First-principles data

Q: What does r²SCAN give for a ruthenium dopant on a zirconium site (RuZr) in monoclinic zirconia (space group P21/c) (charge -2, atom: O with 3 Zr at 2.07 to 2.13 Å, 2.9 Å from the defect)?
A: The Bader charge of O (ground state) is -1.31 e and the change in the Bader charge of O (from the perfect crystal) is 0.05 e.

Task: estimate the r²SCAN result for an O atom (bonded to 4 Al at 1.79 to 2.13 Å; 3.4 Å into the amorphous Al2O3 from the electrode's outer plane) in a stack of Mo(110)–amorphous Al2O3–Mo(110) junction with O added at an areal density of 6.2 nm⁻² (remark: one small model of the interface; the stack has a lower, rebuilt form).
Answer: Bader charge of O (ground state) -1.74 e and gain of electrons on the atom with a core hole (in the bands within about 1 eV of the Fermi level) 0.00

Task: estimate the r²SCAN result for interstitial rhodium (Rh(i)) in m-hafnium oxide (charge state +3).
Answer: Bader charge of O (one atom 3.4 Å from the defect's centre) -1.35 e and Bader charge of O (mean over 2 atoms 4.1 Å from the defect's centre) -1.35 e

Task: estimate the r2SCAN on r2SCAN+rVV10 geometries result for a surface O atom (bonded to H and Si, and to Hf of the adsorbate; 0.2 Å below the adsorbate-free surface's top heavy atom) beside the adsorbed product of the step Al-O-H* + HfCl4 → Al-O-HfCl3* + HCl (earlier: AlMe3 monomer binds at O-H and loses Me as CH4, then H2O replaces the grafted group's Me with OH, releasing CH4 (twice)) on low-cristobalite SiO2 (101) facet terminated by single silanols at 4.9/nm² (adsorbed at an areal density of 0.61/nm²) (remark: the product may have lower forms).
Answer: Bader charge of O (ground state) -1.49 e and Bader charge of O (with the core hole, counting its charge) -1.07 e

Task: estimate the r²SCAN result for interstitial hydrogen (H(i)) in tetragonal strontium titanate (space group I4/mcm) (charge state +1).
Answer: Bader charge of O (one atom 4.0 Å from the defect's centre) -1.27 e

Q: What does r²SCAN give for the vacancy–gallium complex (VO–GaHf) in HZO (HfZrO4) (space group Pc) (polar orthorhombic, layer-by-layer Hf/Zr ordering on (001), defect charge +1, O site (nearest neighbors: 2 Hf at 2.04–2.14 Å, 1 Zr at 2.17 Å))?
A: The Bader charge of O (one atom 3.7 Å from the defect's centre) is -1.32 e, the Bader charge of O (mean over 2 atoms 4.0 Å from the defect's centre) is -1.32 e and the Bader charge of O (one atom 5.0 Å from the defect's centre) is -1.31 e.

Q: What does r2SCAN on r2SCAN+rVV10 geometries give for an O atom (bonded to C, and to Ga of the surface; accepting an H bond from O) of intact adsorbed hexafluoroacetylacetone (enol) on amorphous InGaZnO4 surface with OH at an areal density of 6.9 nm⁻² (adsorbed at an areal density of 0.86/nm²) (remark: one small patch, and a learned potential made the glass; the surface is metastable, as it has a lower form; at best metastable, as a reacted form is lower; a bond of the surface opens)?
A: The Bader charge of O (ground state) is -1.25 e, the Bader charge of O (with the core hole, counting its charge) is -0.73 e and the adsorbate's gain of Bader electrons with the core hole (which overstates the charge transfer) is 0.23.

Q: What does r²SCAN give for F on O's site next to N on O's site in wurtzite ZnO (space group P63mc) (charge 0)?
A: The Bader charge of O (one atom 3.9 Å from the defect's centre) is -1.27 e, the Bader charge of O (one atom 4.3 Å from the defect's centre) is -1.27 e, the Bader charge of Zn (one atom 4.5 Å from the defect's centre) is 1.28 e and the Bader charge of O (mean over 2 atoms 4.6 Å from the defect's centre) is -1.27 e.

Task: estimate the r²SCAN result for the vacancy–carbon complex (VO–CAl) in sapphire (alumina) (charge +3, atom: O with 1 C at 1.29 Å and 2 Al at 2.00 to 2.01 Å, 1.3 Å from the defect).
Answer: Bader charge of O (ground state) -1.36 e and change in the Bader charge of O (from the perfect crystal) 0.31 e

Task: estimate the r2SCAN on r2SCAN+rVV10 geometries result for an O atom (bonded to C, and to 2 Mo of the surface; O-C 1.29 Å, O-surface Mo 2.20 to 2.21 Å) of intact adsorbed Mo(CO)6 on p(2×1)-O/Mo(110) (0.5 ML, threefold hollow) (adsorbed at an areal density of 0.89/nm²) (remark: at best metastable, as a reacted form is lower).
Answer: Bader charge of O (ground state) -1.17 e, Bader charge of O (with the core hole, counting its charge) -0.78 e and adsorbate's gain of Bader electrons with the core hole (which overstates the charge transfer) 0.86

Task: estimate the r²SCAN result for the vacancy–nitrogen complex (VO–NO) in cubic scandium oxide (charge state -1) (remark: leaves out electrons in basins with no nucleus).
Answer: Bader charge of O (one atom 4.0 Å from the defect's centre) -1.40 e, Bader charge of O (one atom 4.1 Å from the defect's centre) -1.38 e and Bader charge of O (one atom 4.2 Å from the defect's centre) -1.39 e

Q: What does r²SCAN give for an O atom (bonded to 2 Hf at 2.04 to 2.25 Å and 2 Ru at 2.17 to 2.21 Å; 1.7 Å into the amorphous HfO2 from the electrode's outer plane) in a stack of amorphous HfO2 sandwiched between two Ru(0001) electrodes (remark: one small model of the interface; the stack has a lower, rebuilt form)?
A: The Bader charge of O (ground state) is -1.22 e and the gain of electrons on the atom with a core hole (in the bands within about 1 eV of the Fermi level) is -0.03.

Task: estimate the r²SCAN result for an O atom (bonded to 4 Hf at 2.09 to 2.50 Å; 4.6 Å into the monoclinic HfO2(010) from the electrode's outer plane) in a stack of monoclinic HfO2(010) between TiN(001) electrodes with 3.7 more O per nm² (remark: one small model of the interface).
Answer: Bader charge of O (ground state) -1.38 e and gain of electrons on the atom with a core hole (in the bands within about 1 eV of the Fermi level) 0.00

Task: estimate the r²SCAN result for Ti on Sn's site in rutile SnO2 (space group P42/mnm) (charge 0).
Answer: Bader charge of O (mean over 6 atoms 2.0 Å from the defect's centre) -1.25 e, Bader charge of Sn (mean over 2 atoms 3.2 Å from the defect's centre) 2.57 e, Bader charge of O (mean over 4 atoms 3.6 Å from the defect's centre) -1.28 e, Bader charge of Sn (mean over 3 atoms 3.7 Å from the defect's centre) 2.57 e and Bader charge of O (mean over 4 atoms 3.8 Å from the defect's centre) -1.28 e

Task: estimate the r²SCAN result for a tin dopant on an yttrium site (SnY) in cubic yttrium oxide (-1 charge state, on the 6-fold coordinated Y site (Y–O = 2.28 Å)).
Answer: Bader charge of O (mean over 3 atoms 2.4 Å from the defect's centre) -1.44 e, Bader charge of O (mean over 3 atoms 2.5 Å from the defect's centre) -1.43 e, Bader charge of Y (mean over 3 atoms 3.5 Å from the defect's centre) 2.19 e, Bader charge of Y (mean over 3 atoms 3.6 Å from the defect's centre) 2.19 e, Bader charge of Y (mean over 3 atoms 3.9 Å from the defect's centre) 2.19 e and Bader charge of O (mean over 2 atoms 4.4 Å from the defect's centre) -1.46 e

Task: estimate the r²SCAN result for a tin dopant on a magnesium site (SnMg) in magnesium oxide (MgO) (charge state 0).
Answer: Bader charge of O (mean over 6 atoms 2.3 Å from the defect's centre) -1.61 e, Bader charge of Mg (mean over 9 atoms 3.0 Å from the defect's centre) 1.67 e and Bader charge of Mg (mean over 6 atoms 4.3 Å from the defect's centre) 1.66 e

Task: estimate the r2SCAN on r2SCAN+rVV10 geometries result for an O atom (bonded to 2 Si and Ti of the surface) of reacted O3 (split into 3 × O (on Si and Ti)) on bare C54-TiSi2(001) (coverage 0.64 per nm²) (remark: the thin slab distorts; the surface is metastable, as it has a lower form; other products may be lower).
Answer: Bader charge of O (ground state) -1.61 e, Bader charge of O (with the core hole, counting its charge) -0.99 e and adsorbate's gain of Bader electrons with the core hole (which overstates the charge transfer) 0.41

Task: estimate the r2SCAN on r2SCAN+rVV10 geometries result for an O atom (bonded to C, and to Ir of the surface; one of 2 alike) of intact adsorbed W(CO)6 on bare Ir(111) slab (adsorbed at an areal density of 0.98/nm²) (remark: at best metastable, as a reacted form is lower).
Answer: Bader charge of O (ground state) -1.12 e, Bader charge of O (with the core hole, counting its charge) -0.75 e and adsorbate's gain of Bader electrons with the core hole (which overstates the charge transfer) 0.84